Calculated properties

HSE run on InP (indium monophosphide), vacancy-Si pair (Vac_P–Si_In), spin-1/2 center with charge +1, near-Cs symmetry finished: N↑ − N↓ summed over all In atoms = 0.17 electrons, N↑ − N↓ summed over all P atoms = 0.30 electrons, N↑ − N↓ summed over all Si atoms = 0.52 electrons
DD-PBE0 on HSE06 geometries run on c-indium sesquioxide, Os-for-In substitution (Os_In), charge +1, spin 1, on the In site with 6 O at a mean 2.18 Å, about Ci symmetry finished: N↑ − N↓ summed over all In atoms = 0.06 electrons, N↑ − N↓ summed over all O atoms = 0.40 electrons, N↑ − N↓ summed over all Os atoms = 1.54 electrons
DD-PBE0 on HSE06 geometries run on rutile tin(IV) oxide (P4_2/mnm, tetragonal), Nb-In pair (Nb_Sn–In_Sn), spin-1/2 center with charge +1, near-Cs symmetry finished: N↑ − N↓ summed over all In atoms = -0.01 electrons, N↑ − N↓ summed over all Nb atoms = 0.00 electrons, N↑ − N↓ summed over all O atoms = 1.02 electrons, N↑ − N↓ summed over all Sn atoms = -0.01 electrons
DD-PBE0 on HSE06 geometries run on Si (elemental silicon), Se-In pair (Se_Si–In_Si), 0 charge state, S = 1/2, near-C3v symmetry (remark: probably depends on the cell's size) finished: N↑ − N↓ summed over all In atoms = 0.02 electrons, N↑ − N↓ summed over all Se atoms = 0.04 electrons, N↑ − N↓ summed over all Si atoms = 0.94 electrons